DFT results

rev-vdW-DF2 run on Cs3Rb2CuSb2 (R-3m) finished: cell volume per atom = 42.9 Å³ per atom
PBEsol run on Ag3In2I5 (C2/m) finished: cell volume per atom = 30.7 Å³ per atom
PET-MAD-S 1.6+D3(BJ) (machine-learned potential) run on trigonal AlSF (P3m1) finished: cell volume per atom = 18.7 Å³ per atom
PBEsol run on orthorhombic Sn2PbSiO8 (Cmmm) finished: cell volume per atom = 11.4 Å³ per atom
HSE06 run on hexagonal KBaAs (P6_3/mmc) finished: cell volume per atom = 33.5 Å³ per atom
MS-B86bl run on trigonal ScInAlN3 (P3m1), P = 8 GPa finished: cell volume per atom = 10.6 Å³ per atom
PBEsol run on tetragonal Pt2AuAl (P4/mmm) finished: cell volume per atom = 15.1 Å³ per atom
MACE-MPA-0 (machine-learned potential) run on orthorhombic Zr2TaSn (Cmcm) finished: cell volume per atom = 20.9 Å³ per atom